hybrid DFT (HSE06) predicts that K substituting for Sr (3-fold site) in Sr7H12Cl2 [P-6] (1 in 14) has a calculated largest eigenvalue gap in the neighborhood of the Fermi level of 4.873 eV and a calculated HOMO-LUMO gap of 0.000 eV.